Computed values

Within LDA+U, a two-dimensional (2D) nanosheet of TiZrN2Cl2 (P2/m) (2 layers) is found to have an electron affinity (EA) of 5.70 eV.